{"formula": "Ag4BrClI2", "sg": "I4mm", "xc": "PBE+D3", "remark": "doubtful: it includes the strain energy of another functional's geometry", "formation energy referenced to the P4mm phases of Ag2ClI and Ag2BrI [meV/atom]": 7.569}